amorphous indium gallium zinc oxide with an atomic ratio of In:Ga:Zn = 2:1:1, O atom (bonded to 1 In, 1 Ga and 1 Zn at 1.85 to 2.05 Å), undefected host, quenched structure no. 7 by r²SCAN with semicore states (remark: such values missed their lab check; a learned potential made the glass; the sign means little, as η is near 1) → C_Q(¹⁷O) 3.69 MHz